Simulation summary

RPBE gives Pt substituting for Ni (next to 5 Co, 2 Ge, 3 Ni and 3 Si) in Co2Ni2SiGe [Pm] (25% Pt) a near-Fermi-level density of states (DOS, window half-width ≈ 0.4 eV) of 0.706 states/eV per atom, an electron spin polarization in an energy window around EF of -27.65 %, a total spin moment per cell of 2.006 μB and a maximum local spin moment of 0.641 μB. optB88-vdW gives the point defect P_Se (site 3 of 4) in WMo₂ReSe₈ [Imm2] (12.5% P) (remark: doubtful: the average over energy may be far from the value at the Fermi level itself, and can even change the other way) a near-Fermi-level density of states (DOS, window half-width ≈ 0.4 eV) of 0.365 states/eV per atom. DFT-PBE gives Ag substituting for Pt in FePtNi6 [P4/mmm] (1 in 4) a near-Fermi-level density of states (DOS, window half-width ≈ 0.4 eV) of 1.136 states/eV per atom, an electron spin polarization in an energy window around EF of -54.99 %, a total spin moment per cell of 27.69 μB and a maximum local spin moment of 2.894 μB. DFT-PBEsol predicts that the point defect In_Mo in MoOSe [P2₁3] (25% In) has a near-Fermi-level density of states (DOS, window half-width ≈ 0.4 eV) of 0.640 states/eV per atom. DFT-r2SCAN gives the neutral point defect Laᵢ in La₄Sb₃ [I-43d] (28-atom cell) a near-Fermi-level density of states (DOS, window half-width ≈ 0.4 eV) of 0.875 states/eV per atom. DFT-r2SCAN gives the point defect Sn_Al in NaAlSi [P4/nmm] (1 in 8) a near-Fermi-level density of states (DOS, window half-width ≈ 0.4 eV) of 0.121 states/eV per atom. revPBE gives a neutral O interstitial in HfMoN2 [P-6m2] (36-atom cell) a near-Fermi-level density of states (DOS, window half-width ≈ 0.4 eV) of 0.453 states/eV per atom. DFT (LDA) predicts that the neutral point defect V_Cu in LiYCu₄ [F-43m] (24-atom cell) has a near-Fermi-level density of states (DOS, window half-width ≈ 0.4 eV) of 0.514 states/eV per atom. DFT-r2SCAN predicts that a neutral Mo vacancy (6-fold site) in Mo3B2 [P4/mbm] (30-atom cell) has a near-Fermi-level density of states (DOS, window half-width ≈ 0.4 eV) of 0.466 states/eV per atom. DFT-PBEsol predicts that Zr2As3P [Pm] has a near-Fermi-level density of states (DOS, window half-width ≈ 0.4 eV) of 0.187 states/eV per atom. PBE+D3(BJ) gives Si₇C [P-43m] a near-Fermi-level density of states (DOS, window half-width ≈ 0.4 eV) of 0.086 states/eV per atom. DFT-PBEsol gives the neutral point defect V_Y in YRu₃B₂ [P6/mmm] (36-atom cell) a near-Fermi-level density of states (DOS, window half-width ≈ 0.4 eV) of 0.813 states/eV per atom. DFT (LDA) predicts that Pd2Cu3 [P4/mmm] (remark: doubtful) has a near-Fermi-level density of states (DOS, window half-width ≈ 0.4 eV) of 0.460 states/eV per atom. DFT-PBEsol predicts that TaW₂MoN₄ [P-3m1] has a near-Fermi-level density of states (DOS, window half-width ≈ 0.4 eV) of 0.413 states/eV per atom. DFT-PBE predicts that InAlPSb [P3m1] has a near-Fermi-level density of states (DOS, window half-width ≈ 0.4 eV) of 0.122 states/eV per atom. r2SCAN+SOC gives the point defect Cl_P in LiFeP [P4/nmm] (1 in 8) a near-Fermi-level density of states (DOS, window half-width ≈ 0.4 eV) of 0.413 states/eV per atom. optB86b-vdW gives In substituting for Si (site 9 of 9) in CSi3 [Pm] (1 in 18) a near-Fermi-level density of states (DOS, window half-width ≈ 0.4 eV) of 0.110 states/eV per atom. DFT-r2SCAN gives TaWS₄ [P-6m2] a near-Fermi-level density of states (DOS, window half-width ≈ 0.4 eV) of 0.334 states/eV per atom. PW91 gives the neutral point defect V_C in TaNbC [P3m1] (27-atom cell) a near-Fermi-level density of states (DOS, window half-width ≈ 0.4 eV) of 0.496 states/eV per atom. DFT-PBE predicts that the neutral point defect Nᵢ in ordered Ba₀.₇₅Sr₀.₂₅ [P6₃/mmc] (24-atom cell) has a near-Fermi-level density of states (DOS, window half-width ≈ 0.4 eV) of 1.209 states/eV per atom. DFT-PBE gives Fe₃Co₄Ni₅ [Pmmm] a near-Fermi-level density of states (DOS, window half-width ≈ 0.4 eV) of 0.867 states/eV per atom, an electron spin polarization in an energy window around EF of -53.62 % and a maximum local spin moment of 2.781 μB. DFT-r2SCAN predicts that the neutral point defect Cu_Rh in CuRh₂Se₄ [I4₁/amd] (28-atom cell) has a near-Fermi-level density of states (DOS, window half-width ≈ 0.4 eV) of 0.534 states/eV per atom. r2SCAN+rVV10 predicts that the point defect Sb_As in antifluorite Rh₂As (1 in 8) has a near-Fermi-level density of states (DOS, window half-width ≈ 0.4 eV) of 0.378 states/eV per atom. DFT-r2SCAN gives the neutral point defect V_Ag (site 4 of 5) in Ag₁₁CuSn₄ [Fmm2] (32-atom cell) a near-Fermi-level density of states (DOS, window half-width ≈ 0.4 eV) of 0.278 states/eV per atom.